Q: What does r²SCAN give for SnIn2Ca (P4/mmm, #123)?
A: The enthalpy of formation is -0.40 eV/atom.

Task: estimate the SevenNet-0 (machine-learned potential) result for Ru2LaNaO6 (I-42m, #121).
Answer: enthalpy of formation -1.71 eV/atom

Task: estimate the AM05 result for Cd3ZnSe2Te2 (P3m1, #156).
Answer: enthalpy of formation -0.40 eV/atom

Task: estimate the PET-MAD-S 1.6 (machine-learned potential) result for CuAgAl (Imma, #74).
Answer: enthalpy of formation 0.14 eV/atom

Task: estimate the r²SCAN result for Cu2BaPAs (P4mm, #99).
Answer: enthalpy of formation -0.43 eV/atom

Task: estimate the PET-MAD-S 1.6+D3(BJ) (machine-learned potential) result for Hf3N4 (hafnium(IV) nitride) (I-43d, #220).
Answer: enthalpy of formation -1.72 eV/atom

Q: What does GGA-PBE give for V11Er3B4 (P6/mmm, #191)?
A: The enthalpy of formation is -0.09 eV/atom.

Task: estimate the PBE+U result for Li3Cr2FeO6 (C2/m).
Answer: enthalpy of formation -2.26 eV/atom